Simulation summary

According to PBEsol+D3, SnCl3 (C2/m) (at 2 GPa) (remark: doubtful: the cells may differ in a second way, such as a distortion that only some of them made, so their differences needn't come from the stated change) has a calculated minimum direct band gap of 1.812 eV.
According to DFT-PBEsol, Cs5CuO2Te (P4/mmm) (external pressure of 1.5 GPa) has an atomic volume of 34.0 Å^3/atom.
According to r2SCAN-L, Au2GeHgS2Te2 (Fmm2) has a formation energy from the elements of -0.05 eV/atom.
According to DFT-PBEsol, YCuS2 (P3m1) (on the lattice of YCuSe2) (remark: without LO-TO splitting) has a highest phonon wavenumber at q = 0 (without LO–TO splitting) of 276 cm⁻¹.
At the DFT-PBEsol level, F6K2LuNa (I4/m) (fixed Rb2NaLuF6 cell) shows a low-frequency dielectric constant of 18.0.
At the DFT (r2SCAN) level, Ru2W3C2N3 (P-6m2) shows a total magnetic moment per atom of 0.20 μB per atom.
According to DFT-PBEsol, Cu4MgMnS8Si2 (Pm) has a bulk modulus of 85 GPa.
At the optB88-vdW level, CuMoRh2 (I4/mmm) shows an atomic volume of 14.1 Å^3/atom.
At the DFT-PBEsol level, zinc blende GeSi (+0.5% biaxial strain parallel to (111)) shows a calculated minimum direct band gap of 1.506 eV.
According to DFT (LDA), Br3ClK2Pd (Amm2) has an atomic volume of 29.1 Å^3/atom.
At the r2SCAN+D3(BJ) level, MoNbS3Se (P3m1) (under uniaxial strain of +1.5% in the [11-20] direction, other dimensions fixed) shows a DOS near E_F (about ±0.2 eV) of 0.491 states/eV per atom, a strain energy per atom of 2.562 meV atom⁻¹ and a σ_uniaxial (tensile > 0) of 2.755 GPa.
According to DFT-PBEsol, Al10TaW (P312) (remark: without LO-TO splitting) has a highest phonon wavenumber at q = 0 (without LO–TO splitting) of 396 cm⁻¹.
According to hybrid DFT (HSE06), beta-trigermanium tetranitride (under biaxial strain of -3% in the (10-10) plane, other dimensions fixed) has a calculated band gap of 4.30 eV.
According to SevenNet-0 (machine-learned potential), As4Bi3O16Sc (P2) has an atomic volume of 13.0 Å^3/atom.
According to rVV10, AsCoS4 (C2/m) has an atomic volume of 18.6 Å^3/atom.
At the DFT (r2SCAN) level, Hf2TiNbN4 (P3m1) shows a ρ(300 K) of 59.1 μΩ-cm.